DFT results

## AgSn5 (Cmmm), (100) surface, 10.0 Å film
DFT-PBEsol results
E_vac − EF: 4.22 eV

## Ge3 La2 Pt1 (Pmm2), Ca_La (next to 8 Ge and 4 Pt), 1/8 substitution
SevenNet-0 (machine-learned potential) results
substitution energy: 0.68 eV

## Cd1 K2 N12 (C2/m), neutral O_i, 45-atom host supercell
DFT-r2SCAN results
computed widest DOS gap near the Fermi level EF: 2.093 eV
computed E_LUMO − E_HOMO: 0.903 eV

## ScHfMo4 (F-43m), neutral Sc vacancy, 24-atom cell, from the pure elements
r2SCAN-L results
remark: doubtful: it includes the strain energy of another functional's geometry
energy of formation: 4.97 eV

## Ge1 Sb2 Se2 Te2 (10-11) (R-3m), 10.6-Å-thick slab
DFT-PBEsol results
EA: 4.47 eV

## C2 Zr3 (11-20) (R-3m), 9.9-Å-thick slab
r2SCAN+SOC results
E_vac − EF: 2.99 eV

## Pd4Cu (I4/mmm), Ag substituting for Cu, 1 in 5
mBEEF results
D(E) averaged from about 0.4 eV below to about 0.4 eV above EF: 1.352 states/eV per atom

## Al3 Pd2 Sc3 Si1 (10-10) (P-62m), 6.1-Å-thick slab
DFT-PBEsol results
surface formation energy: 1.69 J/m2

## As2 Ge1 La4 (I-42d), In_Ge, 1/4 substitution
DFT-PBEsol results
substitution energy: 1.25 eV

## Pd3 Ru1 Sc4 (P4/mmm)
DFT-r2SCAN results
a-axis length: 3.237 angstrom
length of lattice vector c: 13.31 angstrom

## Cd5HgSe3Te3 (P3m1), neutral Te vacancy (site 3 of 3), 36-atom cell, from the pure elements
WC results
remark: doubtful: it includes the strain energy of another functional's geometry
energy of formation: 2.93 eV

## Mg2Pd3Sn2 (R3m), Li substituting for Pd (site 2 of 3), 1 in 12
SG4 results
remark: doubtful: it includes the strain energy of another functional's geometry
substitution energy: 0.97 eV

## Ga2 Ge1 Mg1 N4 (I-42m), P_N, 1/20 substitution
DFT-r2SCAN results
remark: doubtful: the cell may not be fully relaxed
a-axis length: 4.624 angstrom
length of lattice vector c: 8.906 angstrom
average distance from the dopant site to its 4 nearest neighbors: 2.248 angstrom
relative change in mean atomic volume: 3.240 %

## Al1 Co2 Ti1 (100) (Imm2), 7.7-Å-thick slab
DFT-PBEsol results
D(E) averaged from about 0.2 eV below to about 0.2 eV above EF: 0.883 states/eV per atom
spin polarization near the Fermi level: -37.51 %
largest atomic spin magnetic moment: 0.939 μB

## Se1 Ta2 (P4/nmm)
HSE06+D3(BJ) results
D(E) averaged from about 0.4 eV below to about 0.4 eV above EF: 0.488 states/eV per atom

## Ta3Al, (010) film, about 10 Å thick (on the ordered crystal's own axes), with Si for the outermost Al
DFT-r2SCAN results
E_vac − EF: 4.32 eV

## CaP (P-62m), Pb substituting for P (site 1 of 2), 1 in 18
r2SCAN+rVV10 results
remark: doubtful
total spin magnetic moment of the cell: 0.500 μB
largest atomic spin magnetic moment: 0.074 μB

## Mn8 Nb2 Ti1 Zr1 (P3m1)
HISS results
remark: doubtful: the cells may be in different spin or electronic states, so their differences needn't come from the stated change
V/N: 12.8 A^3/atom

## Ca1 H1 P1 Zn1 (11-20) (P6_3mc), 4.0-Å-thick slab
DFT-PBEsol results
EA: 2.63 eV

## CdGeN2 (I-42d), Ag substituting for Cd, 10% Ag
DFT-r2SCAN results
a-axis length: 4.932 angstrom
length of lattice vector c: 8.567 angstrom
average distance from the dopant site to its 4 nearest neighbors: 2.271 angstrom
relative change in mean atomic volume: -0.207 %

## Co1 Sn2 (100) (I4/mcm), 12.6-Å-thick slab
DFT-r2SCAN results
D(E) averaged from about 0.2 eV below to about 0.2 eV above EF: 0.646 states/eV per atom

## Co1 Cr4 Cu1 S8 (F-43m), neutral V_S (next to 3 Cr and 1 Cu), 28-atom host supercell
PBEsol+DMFT results
largest persistent d-electron local moment in the paramagnet: 3.227 μB
maximum instantaneous local moment of a d shell: 3.458 μB

## S2 Te1 Zn3 (100) (Imm2), 9.9-Å-thick slab
DFT-HSE06 results
average nearest-neighbor distance ⟨dNN⟩: 2.361 angstrom
slab thickness between the outermost nuclei: 8.775 angstrom
shortest interatomic distance: 2.268 angstrom

## Fe3 Mn1 Ni2 (P4mm)
DFT-PBEsol results
V/N: 11.3 A^3/atom